{"compound": "DyLiSe2", "space_group": "R-3m", "method": "DFT-r2SCAN", "mean on site force constant (Li) [N/m]": 14, "mean on site force constant (Dy) [N/m]": 126, "mean on site force constant (Se) [N/m]": 92}
{"compound": "barium zinc tungstate", "space_group": "Fm-3m", "method": "DFT-r2SCAN", "mean on site force constant (Ba) [N/m]": 114, "mean on site force constant (Zn) [N/m]": 102, "mean on site force constant (W) [N/m]": 606, "mean on site force constant (O) [N/m]": 184}
{"compound": "AlCdAgTe3", "space_group": "Cm", "method": "r2SCAN+rVV10", "mean on site force constant (Ag) [N/m]": 54, "mean on site force constant (Cd) [N/m]": 79, "mean on site force constant (Al) [N/m]": 128, "mean on site force constant (Te) [N/m]": 115}
{"compound": "ScSeS", "space_group": "P-1", "method": "DFT-r2SCAN", "mean on site force constant (Sc) [N/m]": 113, "mean on site force constant (Se) [N/m]": 105, "mean on site force constant (S) [N/m]": 120}
{"compound": "RhMnTeO6", "space_group": "P-31c", "method": "r2SCAN+U", "mean on site force constant (Mn) [N/m]": 119, "mean on site force constant (Rh) [N/m]": 565, "mean on site force constant (Te) [N/m]": 558, "mean on site force constant (O) [N/m]": 214}
{"compound": "TaSr3As3O", "space_group": "Pnma", "method": "r2SCAN+rVV10", "mean on site force constant (Sr) [N/m]": 80, "mean on site force constant (Ta) [N/m]": 423, "mean on site force constant (As) [N/m]": 125, "mean on site force constant (O) [N/m]": 201}
{"compound": "InCs6As3", "space_group": "P21/m", "method": "r2SCAN+rVV10", "mean on site force constant (Cs) [N/m]": 29, "mean on site force constant (In) [N/m]": 109, "mean on site force constant (As) [N/m]": 59}
{"compound": "PdEuP", "space_group": "P63/mmc", "method": "DFT-r2SCAN", "mean on site force constant (Eu) [N/m]": 77, "mean on site force constant (Pd) [N/m]": 116, "mean on site force constant (P) [N/m]": 119}
{"compound": "RuNd3O7", "space_group": "Amm2", "method": "DFT-r2SCAN", "mean on site force constant (Nd) [N/m]": 206, "mean on site force constant (Ru) [N/m]": 526, "mean on site force constant (O) [N/m]": 173}
{"compound": "indium gallium zinc oxide", "space_group": "Cmcm", "method": "DFT-r2SCAN", "mean on site force constant (Zn) [N/m]": 176, "mean on site force constant (In) [N/m]": 267, "mean on site force constant (Ga) [N/m]": 354, "mean on site force constant (O) [N/m]": 221}
{"compound": "NaBaZrF7", "space_group": "Pnma", "method": "DFT-r2SCAN", "mean on site force constant (Na) [N/m]": 43, "mean on site force constant (Ba) [N/m]": 95, "mean on site force constant (Zr) [N/m]": 495, "mean on site force constant (F) [N/m]": 110}
{"compound": "Ga2SrAs2O7", "space_group": "R32", "method": "DFT-r2SCAN", "mean on site force constant (Sr) [N/m]": 88, "mean on site force constant (Ga) [N/m]": 392, "mean on site force constant (As) [N/m]": 412, "mean on site force constant (O) [N/m]": 244}
{"compound": "SnSc2K2S6", "space_group": "C2/m", "method": "r2SCAN+rVV10", "mean on site force constant (K) [N/m]": 37, "mean on site force constant (Sc) [N/m]": 132, "mean on site force constant (Sn) [N/m]": 170, "mean on site force constant (S) [N/m]": 112}
{"compound": "Pr2Be2GeO7", "space_group": "P-421m", "method": "DFT-r2SCAN", "mean on site force constant (Pr) [N/m]": 227, "mean on site force constant (Be) [N/m]": 252, "mean on site force constant (Ge) [N/m]": 604, "mean on site force constant (O) [N/m]": 245}
{"compound": "YSbS3", "space_group": "P21/m", "method": "r2SCAN+rVV10", "mean on site force constant (Y) [N/m]": 121, "mean on site force constant (Sb) [N/m]": 119, "mean on site force constant (S) [N/m]": 102}
{"compound": "FeTlCs2F6", "space_group": "Fm-3m", "method": "r2SCAN+U", "mean on site force constant (Cs) [N/m]": 26, "mean on site force constant (Tl) [N/m]": 51, "mean on site force constant (Fe) [N/m]": 329, "mean on site force constant (F) [N/m]": 78}